GdSc3(BO3)4 (R32) by r2SCAN => calculated smallest valence-to-conduction band separation at the same k-point 3.97 eV
Re2ThLi2O7 (I4/mmm, No. 139) by r2SCAN => calculated smallest valence-to-conduction band separation at the same k-point 1.21 eV
Tl2AgSbS4 (C2/c) by HSE06 => calculated smallest valence-to-conduction band separation at the same k-point 2.47 eV
InCuRb2Br6 (I4/m, No. 87) by HSEsol => calculated smallest valence-to-conduction band separation at the same k-point 1.09 eV, ρ 4.66 g/cm³, formation energy ΔEcp relative to the most competing phases 35 meV per atom
Cs2Pd3S4 (Fmmm) by HSE06 => calculated smallest valence-to-conduction band separation at the same k-point 2.53 eV
BiLu2CsSe6 (Cm, No. 8) by HSE06+D3 => calculated smallest valence-to-conduction band separation at the same k-point 2.24 eV, ρ 6.77 g/cm³, formation energy ΔEcp relative to the most competing phases 46 meV per atom
Sc2KF7 (Cmmm, No. 65) by HSE06 => calculated smallest valence-to-conduction band separation at the same k-point 8.39 eV
BiGa3S6 (R3) by HSE06 => calculated smallest valence-to-conduction band separation at the same k-point 2.46 eV